Computed values

According to r2SCAN+rVV10, HfZr3Bi4 intermetallic in Pmmn, #59 has a number of electrons in occupied 6p states per Bi atom of 3.5 and a DOS-weighted average of E − EF over occupied Bi 6p states of -2.87 eV.
At the r2SCAN+rVV10 level, the thallium uranium selenide Tl5USe5 in C2/m, #12 shows a number of electrons in occupied 6s states per Tl atom of 1.8, a centroid of the occupied Tl 6s PDOS (E_VBM = 0) of -4.55 eV, a number of electrons in occupied 6p states per Tl atom of 1.0, a number of electrons in occupied 6d states per U atom of 2.6, a number of electrons in occupied 5f states per U atom of 2.8 and a centroid of the occupied U 5f PDOS (E_VBM = 0) of -0.75 eV.
According to r2SCAN meta-GGA, Mg4Rh2Ag intermetallic in R-3m, #166 has a number of electrons in occupied 4d states per Rh atom of 9.1, a DOS-weighted average of E − EF over occupied Rh 4d states of -1.81 eV, a number of electrons in occupied 4d states per Ag atom of 9.9 and a DOS-weighted average of E − EF over occupied Ag 4d states of -5.26 eV.
At the r2SCAN+rVV10 level, HgSn3SbP in P21/m, #11 shows a number of electrons in occupied 5s states per Sb atom of 1.7, a DOS-weighted average of E − EF over occupied Sb 5s states of -9.16 eV, a number of electrons in occupied 5p states per Sb atom of 3.3, a DOS-weighted average of E − EF over occupied Sb 5p states of -2.90 eV, a number of electrons in occupied 3p states per P atom of 3.7 and a DOS-weighted average of E − EF over occupied P 3p states of -3.54 eV.
According to r2SCAN+U, the uranium neptunium oxide UNpO5 in C2/c, #15 has a number of electrons in occupied 6d states per U atom of 1.5, a centroid of the occupied U 6d PDOS (E_VBM = 0) of -4.15 eV, a number of electrons in occupied 5f states per U atom of 2.6, a centroid of the occupied U 5f PDOS (E_VBM = 0) of -1.70 eV, a number of electrons in occupied 6d states per Np atom of 1.5 and a centroid of the occupied Np 6d PDOS (E_VBM = 0) of -4.35 eV.
According to r2SCAN meta-GGA, Ta2CuGa3 intermetallic in P63/mmc, #194 has a number of electrons in occupied 4p states per Ga atom of 2.4 and a DOS-weighted average of E − EF over occupied Ga 4p states of -4.72 eV.
According to r2SCAN+U+rVV10, eriochalcite (CuCl2·2H2O) has a number of electrons in occupied 3d states per Cu atom of 9.2, a centroid of the occupied Cu 3d PDOS (E_VBM = 0) of -3.32 eV, a number of electrons in occupied 2p states per O atom of 5.1, a centroid of the occupied O 2p PDOS (E_VBM = 0) of -4.60 eV, a number of electrons in occupied 1s states per H atom of 0.4 and a centroid of the occupied H 1s PDOS (E_VBM = 0) of -7.31 eV.
According to r2SCAN meta-GGA, BiAsO4 (bismuth arsenate) in Pmn21, #31 has a number of electrons in occupied 4p states per As atom of 1.2, a centroid of the occupied As 4p PDOS (E_VBM = 0) of -4.91 eV, a number of electrons in occupied 2p states per O atom of 5.0 and a centroid of the occupied O 2p PDOS (E_VBM = 0) of -2.78 eV.
According to r2SCAN meta-GGA, the barium strontium osmium oxide Ba2SrOsO6 in I4/m, #87 has a number of electrons in occupied 5p states per Ba atom of 5.9, a DOS-weighted average of E − EF over occupied Ba 5p states of -12.27 eV, a number of electrons in occupied 5d states per Os atom of 4.9, a DOS-weighted average of E − EF over occupied Os 5d states of -5.27 eV, a number of electrons in occupied 2p states per O atom of 5.0 and a DOS-weighted average of E − EF over occupied O 2p states of -3.25 eV.
At the r2SCAN+rVV10 level, RbPdPS4 in I4/mcm, #140 shows a number of electrons in occupied 4p states per Rb atom of 6.0, a centroid of the occupied Rb 4p PDOS (E_VBM = 0) of -10.17 eV, a number of electrons in occupied 4d states per Pd atom of 8.9, a centroid of the occupied Pd 4d PDOS (E_VBM = 0) of -2.03 eV, a number of electrons in occupied 3p states per P atom of 2.8 and a number of electrons in occupied 3p states per S atom of 4.6.
According to r2SCAN meta-GGA, LaCo4Ga6 intermetallic in P-6m2, #187 has a number of electrons in occupied 4s states per Ga atom of 1.1, a DOS-weighted average of E − EF over occupied Ga 4s states of -6.55 eV, a number of electrons in occupied 4p states per Ga atom of 2.2 and a DOS-weighted average of E − EF over occupied Ga 4p states of -3.80 eV.
According to r2SCAN meta-GGA, PtCu3Au2 intermetallic in Cmmm, #65 has a number of electrons in occupied 5d states per Pt atom of 9.2, a DOS-weighted average of E − EF over occupied Pt 5d states of -2.99 eV, a number of electrons in occupied 3d states per Cu atom of 9.8, a DOS-weighted average of E − EF over occupied Cu 3d states of -2.43 eV, a number of electrons in occupied 5d states per Au atom of 9.7 and a DOS-weighted average of E − EF over occupied Au 5d states of -4.83 eV.